Computed values

MgZn2CdO4 (space group Pmmm) was studied in DFT-PBEsol (remark: doubtful: the cell and its end members may not have kept one structure), where its MgCd3O4–MgZn3O4 mixing energy (Pmmm endmembers as reference) equals 34.34 meV per atom.